rhombohedral BaFe2O4 (space group R-3m) / r2SCAN+U / net magnetic moment μ 0.4 Bohr magnetons per atom